First-principles data

Na4RaP2 (R-3m), uniaxial strain ∥ [1-100]: -2%; DFT (LDA); calculated smallest direct gap: 0.556 eV